Simulation summary

| compound | system | theory | remark | result |
|---|---|---|---|---|
| one HF molecule on free-standing monolayer h-BN with a triangular nine-atom hole (six B and three N) whose 9 rim atoms each carry one H | activated complex for permeation | HSE06-D3(BJ) on r2SCAN+rVV10 geometries | a lower path may be missing | calculated Γ–Γ electronic gap with 96 membrane atoms per supercell 5.19 eV |
| single H₂O molecule on pristine free-standing 2D SiO₂ (hexagonal bilayer) | activated complex for permeation | HSE06-D3(BJ) on r2SCAN+rVV10 geometries | - | calculated Γ–Γ electronic gap with 84 membrane atoms per supercell 6.88 eV |